Computed values

compound & space group & system & method & result \\
\hline
In$_{2}$Ga$_{2}$SnO$_{8}$ (indium gallium tin oxide) & C2/m, monoclinic & - & DD-RSH-CAM & calculated largest energy gap near the Fermi level 4.611 eV; calculated electronic gap between occupied and empty levels 4.611 eV \\
VW2Si6 & I4/mmm & (110) surface, 9.0 Å film & r2SCAN+SOC & E$_{vac}$ − E$_{F}$ 4.26 eV \\
CaRuSn intermetallic & P4/nmm, tetragonal & (100) surface, 6.8 Å film & DFT-r2SCAN & density of states within about 0.2 eV of the Fermi energy 0.683 states/eV per atom \\
TiNb$_{5}$Mo$_{6}$ intermetallic & Immm, orthorhombic & neutral point defect $\mathrm{Va_{Mo}}$ (next to 7 Nb and 1 Ti), 24-atom cell & DFT-HSE06 & density of states within about 0.4 eV of the Fermi energy 0.794 states/eV per atom \\